Computed values

compound	space group	theory	remark	result
CoCuAl3	I4mm	PET-OMat-S (machine-learned potential)	doubtful: it relaxed to a cell whose proportions differ from the given one's by over 8%	lowest ω_opt(Γ) (< 0 if imaginary) 136.2 1/cm
ZrTiPd2Si2	R3m	hybrid DFT (HSE06)	-	ΔEf -0.83 eV per atom